Computed values

Compound	Space group	System	Method	Remark	Result
SiO2 (amorphous, OH surface density 4.1/nm²)	-	etch step (*O)3SiF + HBr(g) → (*O)2SiBrF + *OH (HBr breaking the Si-O back bond), 1.45 nm² slab cell, reaction at the Si with starting bonds of 1.56 Å to F and 1.61, 1.62 and 1.63 Å to O, of which the 1.63 Å one is cleaved	r2SCAN+rVV10	one patch of a glass that a learned potential made; one site of one small amorphous model; the surface is metastable, as it has a lower form	Si-Br distance at the transition state (a bond that the reaction forms) 2.36 Å; O-H distance at the transition state (a bond that the reaction forms) 0.97 Å; scissile Br–H bond length in the transition structure 2.37 Å; scissile Si–O bond length in the transition structure 2.09 Å
indium gallium zinc oxide (InGaZnO4)	P2/m, no. 10	Re_Ga center, ordered cation arrangement, net magnetization 0 μB (q = +4), 1 μB (q = +3)	HISS	an unsure charge correction; the carrier changes its orbital on the way; such barriers missed their lab check, and real ones can be far lower	activation barrier for capture of an electron at charge +4, Marcus model 0.92 eV; classical hole-capture energy barrier from the crossing of the configuration-coordinate curves, initial charge +3 0.01 eV; Marcus activation energy for hole capture by the defect in charge state +3 0.01 eV